DFT results

Ra2TeH2, film with its surfaces parallel to the (101) planes, around 8 Å in thickness, indices relative to the ordered structure's axes by HSE12s => ionization potential (IP) 2.98 eV
CsBF4 (Pnma), (010) surface, 8.7 Å film by PBEsol => conduction band minimum below the vacuum level 1.25 eV